r²SCAN with HSE06's shift predicts that melt-quenched amorphous (HfO₂)₀.₆₀₄(TiO₂)₀.₃₀₂(Nb₂O₅)₀.₀₄₂(GeO₂)₀.₀₅₂ (remark: a learned potential made the glass) has a calculated optical gap E_opt from Tauc extrapolation of 4.29 eV and a refractive index at 633 nm of 2.180.